Calculated properties

r2SCAN run on monoclinic HfO2 (P21/c), In on Hf's site next to interstitial H, net spin 1 μB at charge -1 and 0 μB at charge -2, in a metastable form at charge -1 (remark: one charge is never the lowest (negative U); the pair isn't bound at some charges; from an extrapolated curve; such barriers missed their lab check, and real ones can be far lower) finished: classical barrier for electron capture at charge state -1 (configuration-coordinate diagram) = 0.01 eV